## SmLaRh2Pt2 (#44), ε_biax = -1.5% in the (001) plane
DFT-PBEsol results
first-shell Sm bond distance (max.): 3.298 Å
out-of-plane strain normal to (001): 1.734 %